Computed values

trigonal Sc3TiSn2N2 [P3m1] | HSE06 (remark: without LO-TO splitting) | highest zone-center phonon frequency 501 cm⁻¹
rhombohedral GaBiTe2 [R-3m] | LDA (remark: without LO-TO splitting) | highest zone-center phonon frequency 125 cm⁻¹
TaIr2 [Fd-3m] | PBEsol (remark: without LO-TO splitting) | highest zone-center phonon frequency 301 cm⁻¹
monoclinic La2Nb2C3 [C2/m] | PET-OMat-S (machine-learned potential) (remark: without LO-TO splitting) | highest zone-center phonon frequency 569 cm⁻¹
orthorhombic Mn3Cu2Zn3 [Immm] | SevenNet-l3i5 (machine-learned potential) (remark: without LO-TO splitting) | highest zone-center phonon frequency 265 cm⁻¹
monoclinic C16H6N4O4 [P2_1], pressurized to 3 GPa | rVV10 (remark: without LO-TO splitting) | highest zone-center phonon frequency 3251 cm⁻¹
monoclinic Zn2HgS2Te [Cm] | Stillinger-Weber (force field) (remark: without LO-TO splitting) | highest zone-center phonon frequency 439 cm⁻¹
monoclinic AuRuNiSi3 [Pm] | MACE-MPA-0 (machine-learned potential) (remark: without LO-TO splitting) | highest zone-center phonon frequency 349 cm⁻¹
monoclinic LaBiO3 [C2/m] | MACE-MPA-0 (machine-learned potential) (remark: without LO-TO splitting) | highest zone-center phonon frequency 486 cm⁻¹
rhombohedral CoPdSe3 [R3c] | PET-OMAD-S (machine-learned potential) (remark: without LO-TO splitting) | highest zone-center phonon frequency 254 cm⁻¹
triclinic AgBiS [P1] | PET-OMat-S (machine-learned potential) (remark: without LO-TO splitting) | highest zone-center phonon frequency 265 cm⁻¹
rhombohedral Sc4RuAu2Ga [R-3m] | PBEsol (remark: without LO-TO splitting) | highest zone-center phonon frequency 243 cm⁻¹
Sb2PBi [I-42d] | PET-OMAD-S (machine-learned potential) (remark: without LO-TO splitting) | highest zone-center phonon frequency 169 cm⁻¹
SnPtS4 [Imma] | PET-OMat-S (machine-learned potential) (remark: without LO-TO splitting) | highest zone-center phonon frequency 333 cm⁻¹
orthorhombic ordered TlGaSe1.5S0.5 [Fmm2] | PET-MAD-S 1.6 (machine-learned potential) (remark: without LO-TO splitting) | highest zone-center phonon frequency 334 cm⁻¹
In2GaAl2As5 [I-4m2] | PET-OMAD-S (machine-learned potential) (remark: without LO-TO splitting) | highest zone-center phonon frequency 363 cm⁻¹
tetragonal TaV5C4 [P4/m] | PBEsol (remark: without LO-TO splitting) | highest zone-center phonon frequency 632 cm⁻¹
orthorhombic Sc2ZrNiCu2Al3 [Amm2] | PBEsol (remark: without LO-TO splitting) | highest zone-center phonon frequency 322 cm⁻¹
monoclinic LiRhSi2 [P2_1/m] | PBEsol (remark: without LO-TO splitting) | highest zone-center phonon frequency 433 cm⁻¹
Hf2Al2C [R-3m] | HSE06 (remark: without LO-TO splitting) | highest zone-center phonon frequency 632 cm⁻¹
rhombohedral Ca2NCl [R-3m] | r2SCAN (remark: without LO-TO splitting) | highest zone-center phonon frequency 439 cm⁻¹
tetragonal FePdN2 [I-42d] | PET-OMat-S (machine-learned potential) (remark: without LO-TO splitting) | highest zone-center phonon frequency 753 cm⁻¹
triclinic C6H22Br4N2Sn [P-1] | PET-MAD-S 1.6+D3(BJ) (machine-learned potential) (remark: without LO-TO splitting) | highest zone-center phonon frequency 3175 cm⁻¹
orthorhombic Nb2CoRu3 [Cmmm] | PET-OMat-S (machine-learned potential) (remark: without LO-TO splitting) | highest zone-center phonon frequency 233 cm⁻¹